Computed values

[r2SCAN molecular dynamics] initially bare monoclinic HfO2(-111), then modified (O replaced by S: 0.8 per nm²), recoil ejection of S from the surface, kick along the outward normal to the S atom, which has 3 S-Hf bonds to the surface and is outermost, 1.31 nm² cell at 0 K, one trajectory after a recoil of 8.819 eV: kinetic energy of the S along the normal (at 7.54 fs) = 7.79 eV, kinetic energy of the S along the normal (at 15.91 fs) = 5.68 eV, kinetic energy of the S along the normal (at 24.18 fs) = 3.89 eV, kinetic energy of the S along the normal (at 36.7 fs) = 2.23 eV, kinetic energy of the S along the normal (at 52.91 fs) = 1.46 eV, kinetic energy of the S along the normal (at 70.91 fs) = 1.09 eV